Calculated properties

r2SCAN+rVV10 run on Y6SnSi2Te3 [C2/m] finished: formation enthalpy = -1.30 eV per atom
DFT (r2SCAN) run on Ba6Lu2Mo3O18 [R-3m] finished: formation enthalpy = -3.02 eV per atom
DFT (r2SCAN) run on SrBe2F6 [C2/c, #15] finished: formation enthalpy = -3.73 eV per atom
DFT (r2SCAN) run on Zr3NbRh2 [P4/mmm, #123] finished: formation enthalpy = -0.55 eV per atom
DFT (r2SCAN) run on ZnCm6Si2S14 [P3, #143] finished: formation enthalpy = -1.78 eV per atom
DFT (r2SCAN) run on ScHf2NbCo8 [R3m, #160] finished: formation enthalpy = -0.20 eV per atom
DFT (r2SCAN) run on Cu4AgAu [F-43m, #216] finished: formation enthalpy = 0.03 eV per atom
DFT (r2SCAN) run on Zr2Pd3Zn [P4mm, #99] finished: formation enthalpy = -0.70 eV per atom
DFT (r2SCAN) run on ordered Na0.375Li0.625Br [R-3m, #166] finished: formation enthalpy = -1.75 eV per atom
DFT (r2SCAN) run on CsNbMoO6 [P3, #143] finished: formation enthalpy = -2.46 eV per atom
DFT (r2SCAN) run on PdAg2Zn3 [Cmmm, #65] finished: formation enthalpy = -0.21 eV per atom
DFT (r2SCAN) run on Rb2Li4Gd4S9 [C2/m, #12] finished: formation enthalpy = -2.00 eV per atom
DFT (r2SCAN) run on ScMgAuAl [F-43m, #216] finished: formation enthalpy = -0.52 eV per atom
DFT (r2SCAN) run on Rb2Li2RhO4 [C2/m, #12] finished: formation enthalpy = -1.49 eV per atom
DFT (r2SCAN) run on Sr3CaAg [Cm] finished: formation enthalpy = -0.12 eV per atom
DFT (r2SCAN) run on YTiAl4 [F-43m, #216] finished: formation enthalpy = -0.44 eV per atom
DFT (r2SCAN) run on Ca3Hf3WN8 [R-3m, #166] finished: formation enthalpy = -1.52 eV per atom
DFT (r2SCAN) run on Zr3NbBi [C2/m] finished: formation enthalpy = -0.16 eV per atom
DFT (r2SCAN) run on Mg6NiSn [P42cm] finished: formation enthalpy = -0.12 eV per atom
r2SCAN+rVV10 run on C18H15Cl3CoN2 [P-1, #2] finished: formation enthalpy = -0.14 eV per atom
r2SCAN+U+rVV10 run on LiTlMnBr4 [I-4] finished: formation enthalpy = -1.24 eV per atom
DFT (r2SCAN) run on V6MnCo [P4/mmm, #123] finished: formation enthalpy = -0.09 eV per atom
r2SCAN+rVV10 run on C16H17F3N2O2 [P-1, #2] finished: formation enthalpy = -0.26 eV per atom
DFT (r2SCAN) run on RhCu2Al7 [P4/mnc] finished: formation enthalpy = -0.40 eV per atom